* Cd-doped wurtzite ZnO with Cd on 8.33% of cation sites, (0001) film, -1% biaxial strain, one Zn$_{44}$Cd$_4$O$_{48}$ SQS: r2SCAN+rVV10 CN_eff(Zn) 4.0, mean interatomic distance from Zn to its bonded neighbors 1.963 Å, CN_eff(Cd) 4.0, mean interatomic distance from Cd to its bonded neighbors 2.159 Å, CN_eff(O) 3.9, mean interatomic distance from O to its bonded neighbors 1.972 Å
* layered hexagonal (held flat) ZnO with Li on 4.17% of the cation sites and Sc on 4.17% of the cation sites, stress-free, one quasi-random Zn44Li2Sc2O48 cell: r2SCAN+rVV10 CN_eff(Zn) 4.4, mean interatomic distance from Zn to its bonded neighbors 2.023 Å, CN_eff(Li) 4.2, mean interatomic distance from Li to its bonded neighbors 2.034 Å, CN_eff(Sc) 4.8, mean interatomic distance from Sc to its bonded neighbors 2.039 Å